We ran r2SCAN meta-GGA on an O atom (bonded to 3 Ga; 3.55 Å from the defect) at an O vacancy holding one H (charge -1; as H on metal; the missing O was bonded to 1 In, 1 Ga and 1 Zn; nearest metals In at 1.8 Å, Zn at 2.1 Å, Ga at 2.3 Å, In at 3.2 Å and In at 3.3 Å) in amorphous In-Ga-Zn oxide (In:Ga:Zn = 2:3:1) (remark: not checked against measurements; a learned potential made the glass; it may ionize in a larger cell; metals trap two of the electrons, and in HSE06 such forms are almost never as stable as charge +1; includes a lasting rearrangement of the glass; without the cell's charged background, about 0.2 eV higher per unit of positive charge; with the core hole its sign may differ) and found that its initial-state O 1s binding-energy shift (relative to its element's mean in the defect-free film) is 0.41 eV and its initial-state O 1s binding-energy shift (relative to the same atom without the defect) is -0.11 eV.

We ran ωB97M-V//ωB97X-D3(BJ) on the protolytic elimination of CH4 from SiCl(CH3)2(NH2) + NH3 to form SiCl(CH3)(NH2)2 in the gas phase and found that its reaction enthalpy at 298 K is -64.9 kJ/mol, its Gibbs energy of reaction at 100 °C and 1 bar is -63.3 kJ/mol, its Gibbs energy of reaction at 200 °C and 1 bar is -63.0 kJ/mol, its Gibbs energy of reaction at 300 °C and 1 bar is -62.7 kJ/mol and its Gibbs energy of reaction at 400 °C and 1 bar is -62.3 kJ/mol.

We ran transition-state theory on r2SCAN+rVV10 on a single Al atom adsorbed on clean WC(0001) with W as the outermost layer (remark: this method missed its lab check on barriers) and found that its rate per path of hopping in the easiest direction (25 °C) is 1.3e+11 s⁻¹.

When interstitial Ni in In4AsP3 (space group P-43m) (an ordered alloy) is calculated with DD-RSH-CAM (remark: a lower state may be missing; a further charge may be stable; this method missed its lab check), the highest stable charge is 2 e and the lowest stable charge is 0.00 e.

We ran r2SCAN+rVV10 on the band of the bend of GeH bonded to three Si (2 modes per cell) at the reacting site before the step Cl* + H* → HCl(g) (at two top atoms that face each other across a trough (Ge-Cl and Ge-H)) on otherwise hydrogen-terminated Si(110) surface (in-plane cell area of 1.3 nm²) (remark: not checked against measurements) and found that its infrared intensity (per cell, field normal to the surface) is 1.1 km/mol.

When an ordered monolayer of the alcohol C18H38O (R-OH → RO* + ½ H2, R = octadecyl) on clean (110) facet of RuAl (grafting density 3.99 molecules/nm², 1 per simulation cell) is calculated with BEEF-vdW on rev-vdW-DF2 geometries (remark: this kind of calculation missed its lab check; r2SCAN+rVV10's magnetism here may be an artefact; such changes were mostly too negative), the change in work function on coating is -1.86 eV.

When the band of the bend of CH bonded to two C and Pt (the 5th highest in wavenumber of 6 such; one mode per cell) at the reacting site after the step Pt(MeCp)Me3 → C9H15Pt* + H* (Pt(MeCp)Me3 dissociates at a C-H bond of the ring's methyl) on Ir(111) covered by a quarter monolayer of fcc-hollow O in a (2×2) structure (in-plane cell area of 1.0 nm²) is calculated with rev-vdW-DF2 (remark: not checked against measurements; the product may have lower forms), the infrared intensity (per cell, field normal to the surface) is 0.8 km/mol.

We ran PBE0-D3(BJ)/SMD//B3LYP-D4 with no outer waters on the substitution equilibrium [Ge(OH)6]²⁻ + C2H6O2 ⇄ [Ge(C2H4O2)(OH)4]²⁻ + 2 H2O in aqueous medium (ligand, in any protonation state: ethylene glycol) (remark: not checked against measurements, and ωB97M-V/SMD's mean absolute error on binding constants is 9.3 log units) and found that its log10 of the equilibrium constant at 25 °C is 3.7.

When a Ga atom (bonded to 4 O; 3.35 Å from the defect) at interstitial H (charge -1; as H on metal; nearest metals Ga at 1.6 Å, Zn at 2.3 Å, Zn at 2.4 Å, Ga at 2.7 Å and Zn at 3.1 Å) in a-InGaZnO (In:Ga:Zn = 1:3:2) is calculated with HSE06 on r2SCAN geometries (remark: such values missed their lab check; a learned potential made the glass; usually not the lowest form at this charge), the quadrupole coupling C_Q of ⁷¹Ga is -8.9 MHz.

We ran rev-vdW-DF2 on the band of the bend of CH bonded to two C and Ru (the 5th highest in wavenumber of 6 such; 2 modes per cell) at the reacting site after the step RuCp2 → Ru(C5H5)* + C5H5* on clean (110) surface of molybdenum (in-plane cell area of 1.1 nm²) (remark: such values missed their lab check in r2SCAN+rVV10; the product may have lower forms) and found that its harmonic wavenumber (intensity-weighted mean) is 855 cm-1.

We ran r2SCAN ΔSCF on r2SCAN+rVV10 geometries on a C atom (bonded to H and 2 C; one of 6 alike) of intact adsorbed MgCp2 on bare anatase TiO2(101) (coverage 0.86 per nm²) (remark: not checked against measurements; partly dissociated, with a bond stretched by over 18%) and found that its core-level C 1s binding-energy shift (relative to C bonded to H, 2 C and Mg in gaseous MgCp2) is -1.18 eV, its initial-state part of the C 1s shift (relative to C bonded to H, 2 C and Mg in gaseous MgCp2) is 0.23 eV and its final-state (screening) part of the C 1s shift (relative to C bonded to H, 2 C and Mg in gaseous MgCp2) is -1.41 eV.

We ran PBEsol ΔSCF on HSE06 geometries on an O atom (bonded to 1 H at 1.00 Å, 1 Ga at 1.84 Å and 1 Zn at 2.02 Å; bonded to the added H; 0.7 Å into the amorphous InGa3Zn2O8 from the interface) at N on O's site with added H (charge +4; spin moment 2 μB; 0.4 Å into the amorphous InGa3Zn2O8 from the interface) in a stack of amorphous InGa3Zn2O8 with an amorphous Al2O3 overlayer (remark: atoms' shifts narrowly missed their lab check; one small model of the interface; the mean of any spin-split line; includes a wider rearrangement of the stack; an unsure alignment) and found that its core-level O 1s binding-energy shift (relative to the mean line inside the amorphous InGa3Zn2O8 without the defect) is 1.61 eV.

We ran r2SCAN with HSE06 band edges on the point defect Ce_In in InAlP2 (space group No. 115) (remark: such peaks were too low in GaN; not checked against measurements) and found that its emission peak if radiative (electron capture at charge +1) is 1.68 eV.

When tetragonal (P42/nmc) ZrO2 with Ba on 3.12% of the cation sites and W on 3.12% of the cation sites (stress-free, one quasi-random Zr30BaWO64 cell) is calculated with r2SCAN+rVV10, the effective coordination number of Ba is 7.9, the mean bond length of Ba is 2.529 Å, the effective coordination number of Zr is 6.4, the mean bond length of Zr is 2.146 Å, the effective coordination number of W is 4.4 and the mean bond length of W is 1.841 Å.

When the band of the O-H stretch of weakly hydrogen-bonded OH bonded to Si (the lower in wavenumber of 2 such; one mode per cell) at the reacting site before the step O-HfI3* + H2O → O-HfI2(OH)* + HI (earlier: HfI4 binds at O-H and loses I as HI) on α-cristobalite SiO2(101) with a single-silanol density of 4.9 nm⁻² (in-plane cell area of 1.6 nm²) is calculated with rev-vdW-DF2 (remark: not checked against measurements), the infrared intensity (per cell, field normal to the surface) is 130 km/mol.

When Ca on Ga's site next to F on O's site in beta-Ga2O3 (space group C2/m) (charge +1, spin 1/2, on the O site with 3 Ga at a mean 1.91 Å and the Ga site with 6 O at a mean 2.00 Å, about C1 symmetry, nucleus: Ga with 4 O at 1.80 to 1.90 Å, 1.9 Å from the atom with the most spin) is calculated with PBEsol on HSE06 geometries, the quadrupole coupling eQVzz/h of ⁶⁹Ga is 26.8 MHz and the net spin on the atom (in its Voronoi cell) is -0.003 electrons.

We ran PBEsol on r2SCAN+rVV10 geometries on a free-standing (101) slab of tetragonal (P42/nmc) ZrO2 with 6 cation layers (indexed on a 3.6 × 3.6 × 5.2 Å cell, with 2 H2O taken up on each face, doped with 1 Si for Zr per 45 Å² cell, dopants in the outermost cation layer) (remark: not checked against measurements; sensitive to the arrangement of H) and found that its change on doping in the vacuum-level step (face near the dopants minus far face) is 0.07 eV.

We ran PBE0-D4//rev-vdW-DF2 on gaseous CuC10H19N2 in the saturated vapor over solid Cu2(C10H19N2)2 (C10H19N2 has SMILES CC(C)(C)N=C1CCC(C)(C)[N-]1) (molecular crystal, space group P21/c, 2 formula units per primitive cell) (remark: the same calculation in rev-vdW-DF2 missed its lab check on differences between like compounds; melting and decomposition are ignored; this method overstates metal-organics' vapor pressures, on average over tenfold) and found that its mole fraction (at the temperature where the vapor pressure is 1 Torr) is 4e-19.

We ran harmonic transition-state theory on rev-vdW-DF2 on CH2NH* → CH2* + NH* on Co/Si-terminated CoSi2(110) (remark: this method missed its lab check on barriers) and found that its log10 of the forward rate constant in s⁻¹ (200 °C) is 4.3, its log10 of the forward rate constant in s⁻¹ (300 °C) is 5.8, its log10 of the forward rate constant in s⁻¹ (400 °C) is 6.9, its log10 of the backward rate constant in s⁻¹ (300 °C, per site at unit coverages) is -1.3 and its log10 of the reaction probability per collision from the gas (300 °C) is 0.0.

When interstitial Mo in amorphous GeS2 (charge state 0, averaged over the lowest-energy site in each cell) is calculated with r2SCAN meta-GGA (remark: not checked against measurements; a learned potential made the glass; the guest binds to a flaw of the glass in some cells), the solution energy (against bulk Mo) is -0.46 eV and the solution energy (against a free Mo atom) is -6.07 eV.

When gaseous AlMe3(PMe3) (name: trimethyl(trimethylphosphine)aluminium) is calculated with binary-encounter-Bethe (BEB) theory on G0W0 levels//ωB97X-D3(BJ) (remark: this method missed its lab check), the peak total electron-impact ionization cross section is 27.2 Å².

We ran r2SCAN meta-GGA on an In atom (bonded to 6 O; 3.62 Å from the defect) at interstitial H (charge +1; as a hydroxyl; nearest metals Zn at 2.4 Å, In at 2.7 Å, In at 2.8 Å, In at 3.0 Å and In at 3.5 Å) in amorphous indium zinc oxide with an atomic In:Zn ratio of 5:1 (remark: such values missed their lab check, which had only other elements; a learned potential made the glass; the sign means little, as η is near 1) and found that its quadrupole coupling C_Q of ¹¹⁵In is -96 MHz and its field-gradient asymmetry η is 0.92.

We ran HSE06-D3(BJ)//r2SCAN+rVV10 on the reaction H(g) + NH2* → NH* + H2(g) (abstraction by a radical) at a surface Si atom on otherwise H-saturated 4H-SiC(0001) (H on an adjacent Si, 0.98 nm² surface cell) (remark: r2SCAN+rVV10 missed its lab check on barriers) and found that its activation barrier (from the adsorbed state) is 0.72 eV, its transition-state energy (relative to the separated reactants) is 0.69 eV, its reverse barrier (from the adsorbed products) is 0.27 eV and its overall barrier (largest rise from any state to a later one, desorption included) is 0.72 eV.

When an O atom (neighbours Ga at 1.81 Å (which has 4 O), Ga at 1.87 Å (4 O), Zn at 2.05 Å (5 O); 3.09 Å from the defect) at an O vacancy holding one H (charge +1; as H on metal; the missing O was bonded to 3 Ga; nearest metals Ga at 1.7 Å, Ga at 2.1 Å, Ga at 3.0 Å, Ga at 3.0 Å and Zn at 3.1 Å) in amorphous gallium zinc oxide with an atomic Ga:Zn ratio of 2:1 is calculated with HSE06 on r2SCAN geometries (remark: such values missed their lab check; a learned potential made the glass), the quadrupole coupling C_Q of ¹⁷O is 5.30 MHz and the field-gradient asymmetry η is 0.58.

We ran r2SCAN meta-GGA on an In atom (bonded to 5 O at 2.08 to 2.27 Å) in a-InGaZnO (In:Ga:Zn = 4:1:1) (no defects, quench #5) (remark: such values missed their lab check, which had only other elements; a learned potential made the glass) and found that its quadrupole coupling C_Q of ¹¹⁵In is -238 MHz and its field-gradient asymmetry η is 0.65.

We ran r2SCAN meta-GGA on the Sc_Hf–F_O center in baddeleyite-type HfO2 (0 charge state, on the oxygen site with 3 hafnium neighbors between 2.04 and 2.14 Å) and found that its Bader charge of O (mean over 2 atoms 3.2 Å from the defect's centre) is -1.32 e, its Bader charge of O (one atom 3.3 Å from the defect's centre) is -1.35 e, its Bader charge of O (one atom 3.4 Å from the defect's centre) is -1.35 e, its Bader charge of O (mean over 3 atoms 3.6 Å from the defect's centre) is -1.32 e, its Bader charge of O (one atom 4.8 Å from the defect's centre) is -1.35 e and its Bader charge of O (one atom 5.1 Å from the defect's centre) is -1.34 e.

When Si3Ge (P-4m2) with Pb on 12.5% of the Ge sites (1.5×10²¹ cm⁻³) (ordered alloy, periodic array of neutral dopants, at the undoped r2SCAN lattice, no spin-orbit coupling) is calculated with r2SCAN meta-GGA (remark: not checked against measurements), the shift of the valence band edge on doping (aligned at the host's cores) is 0.103 eV, the spectral weight kept by the valence band edge is 94 %, the share of the valence band edge on Pb is 7.8 %, the shift of the conduction band edge on doping (aligned at the host's cores) is -0.103 eV, the spectral weight kept by the conduction band edge is 92 % and the share of the conduction band edge on Pb is 9.2 %.

When Al(CH3)2* → Al(CH3)* + CH3* on the Al/Co-terminated CoAl(110) surface with 14.3 preadsorbed Al atoms/nm² (in-plane cell area 0.91 nm²) is calculated with r2SCAN+rVV10//rev-vdW-DF2 (remark: the same calculation in rev-vdW-DF2 missed its lab check on clean surfaces' barriers; no saddle, as the path falls straight to the products; the slab's lower magnetic state isn't used; the top lies below the separated reactants or products), the energy of the proposed path's top above the separately adsorbed products is 1.03 eV.

We ran PBEsol ΔSCF on r2SCAN+rVV10 geometries on a Hf atom (bonded to 4 Cl, and to O and F of the surface) of intact adsorbed HfCl4 on fluorinated wurtzite-phase ZnO(10-10) carrying 11.9 F/nm² (areal coverage of 0.75 per square nanometer) (remark: its lab check passed, but had no case like this; the surface is metastable, as it has a lower form; its calibration, in a metal, may not carry over; at best metastable, as a reacted form is lower; a bond of the surface opens; less sure for a transition metal in a compound) and found that its core-level Hf 4f7/2 binding energy (from the vacuum level of the adsorbate-free surface, calibrated to one measured line) is 23.48 eV.

When arsenic vacancy near the interface of (110)-oriented GaAs with HfO2 (site 0.9 Å inside GaAs from interface 1, where the upper (110) face of GaAs meets HfO2, with 3 Ga and 1 Hf nearest neighbours) is calculated with TASK (remark: one site in one model; one charge is only metastable; includes a wider rearrangement of the stack; not converged with the cell's size; the same calculation in HSE06 missed its lab check), the transition level above valence band of GaAs (+3/+1) is -0.44 eV and the transition level above valence band of GaAs (+2/+1) is -0.91 eV.

When the point defect Cl_As in Al8SbAs7 (space group No. 216) (site 24g of an ordered alloy, 4 Al neighbours, ⟨d⟩ = 2.47 Å) is calculated with r2SCAN meta-GGA, the distance from the Cl atom to its nearest neighbour, Al (charge +2) is 2.44 Å, the displacement of the Cl atom from the lattice site (charge +2) is 0.29 Å, the distance from the Cl atom to its nearest neighbour, Al (charge 0) is 2.36 Å and the displacement of the Cl atom from the lattice site (charge 0) is 0.98 Å.

We ran HISS on the point defect C_La in hexagonal La2O3 (space group No. 164) (total magnetic moment 2 μB for q = +3 and 1 μB for q = +2) (remark: the same atoms are lower as another defect; the host also self-traps holes; such barriers missed their lab check, and real ones can be far lower) and found that its classical capture barrier from the configuration-coordinate curves (hole capture at charge +2) is 0.01 eV and its Marcus capture barrier (hole capture at charge +2) is 0.01 eV.